1. intermetallic NiTi in P21/m, +3.6% [100]/[010] shear strain: r²SCAN (remark: without LO-TO splitting) ω_max(Γ) 262 1/cm